Computed values

| Compound | Space group | Functional | Result |
|---|---|---|---|
| AcAl₃EuO₇ | P2₁, #4 | r2SCAN meta-GGA | mean Bader charge (Eu) 1.63 e; mean Bader charge (Al) 2.55 e; mean Bader charge (Ac) 2.33 e; mean Bader charge (O) -1.66 e |
| Mg2PtZn | Pmmn | r2SCAN meta-GGA | mean Bader charge (Mg) 1.58 e; mean Bader charge (Pt) -2.66 e; mean Bader charge (Zn) -0.49 e |